DFT results

Crystal	Symmetry	Functional	Electronic density of states near the Fermi level (within about 0.2 eV) [states/eV per atom]
trigonal CdSe	No. 152	WC	0.013